Simulation summary

Compound; Symmetry; Case; Theory; Remark; Electron work function [eV]; observed
Ti2TaW2Mo4; C2/m, #12; (0 0 1) surface plane, 6.7 Å film; DFT-PBEsol; -; 4.65; -
Pd3Te2; -; film, in (010) orientation,, about 11 Å thick, with Se for the outermost Te; GAM; -; 4.66; -
Sn2AsTe; R3m, #160; (11-20) surface plane, 4.1 Å film; DFT (r2SCAN); -; 4.75; -
Y3ZnN; Cmcm, #63; (1 0 0) surface plane, 5.3 Å film; DFT-PBEsol; -; 2.66; -
CaRuSn; P4/nmm; (100) surface, 13.5 Å film; hybrid DFT (HSE06); -; 3.59; -
MgPd2As; -; (001) film, about 8 Å thick (on the ordered crystal's own axes), with In for the outermost Mg; DFT (LDA); -; 4.93; -
FePt3Ni4; Immm, #71; (0 1 0) surface plane, 5.6 Å film; hybrid DFT (HSE06); -; 4.62; -
Sr5MgIn4; P4/mmm, #123; (1 1 0) surface plane, 8.6 Å film; DFT-PBEsol; -; 3.20; -
Zr5In; Cmmm, #65; (1 0 0) surface plane, 4.4 Å film; DFT (r2SCAN); -; 3.62; -
CoTeI; Pmmn, #59; two-dimensional (2D) nanosheet, 2 layers; r²SCAN+rVV10; -; 5.27; -
NiCu2Al2; -; (0001) film, about 10 Å thick (on the ordered crystal's own axes); hybrid DFT (HSE06); -; 4.28; -
Ir2Sn3; C2/c; (010) surface, 9.0 Å film; DFT (LDA); -; 4.33; -
La8Al2Ge; C2/m, #12; (0 0 1) surface plane, 13.4 Å film; r²SCAN+SOC; -; 2.71; -
Sr3AgIn; -; film, in (001) orientation,, about 11 Å thick ({110} on the underlying tetragonal axes), with Ga for the outermost In; hybrid DFT (HSE06); -; 2.87; -
HfTi4N4; I4/m, #87; (0 0 1) surface plane, 4.2 Å film; EV93; -; 2.20; -
MnCo2Se6; C2/m, #12; two-dimensional (2D) nanosheet, 1 layer; rVV10; -; 5.47; -
AgCu2; P-3m1, #164; (11-20) surface plane, 6.7 Å film; hybrid DFT (HSE06); -; 4.10; -
MoZn3; Pm-3m; (111) surface, 8.8 Å film; rev-vdW-DF2; -; 4.67; -
Au; C2/m, #12; (1 1 0) surface plane, 9.9 Å film; DFT-PBEsol; doubtful; 5.35; Au (fcc, Fm-3m): work function = 5.2 eV (single crystal, (110) face)
ScAu2Si; Cmcm, #63; (0 0 1) surface plane, 3.5 Å film; hybrid DFT (HSE06); -; 4.46; -
RhIn2; P-62m, #189; (10-10) surface plane, 19.2 Å film; N12; -; 3.92; -
Ba2Sr7; P-3m1; (0001) surface, 12.3 Å film; WC; -; 0.91; -
Au4Ag3Sn2; C2/m, #12; (1 0 0) surface plane, 17.5 Å film; DFT-PBEsol; -; 4.43; -
Rh; -; (0001) film, about 13 Å thick, with Ni for the outermost Rh; DFT (LDA); -; 4.93; -
Ca4Pd2N; I4/mmm, #139; (1 0 0) surface plane, 11.7 Å film; DFT (r2SCAN); -; 2.68; -
Zr2AgAl2; P4/mbm, #127; (1 0 0) surface plane, 13.2 Å film; hybrid DFT (HSE06); doubtful: the k-mesh, or the interpolation on it, may be too coarse; 3.83; -
SrMg2Ag2Sn2; R-3m, #166; (10-10) surface plane, 4.1 Å film; DFT-PBEsol; -; 3.61; -
AgSn; I4/m, #87; (1 0 0) surface plane, 5.3 Å film; hybrid DFT (HSE06); -; 4.49; -
IrRhPd; P-3m1, #164; (0001) surface plane, 13.3 Å film; hybrid DFT (HSE06); -; 5.09; -
Ca4PtAu; -; (001) film, about 11 Å thick (on the ordered crystal's own axes), with Sr for the outermost Ca; hybrid DFT (HSE06); -; 2.73; -
PtPdNi2; R3m, #160; (11-20) surface plane, 5.3 Å film; DFT-PBEsol; -; 4.99; -
La2RuSi; R3m; (11-20) surface, 10.4 Å film; hybrid DFT (HSE06); -; 3.00; -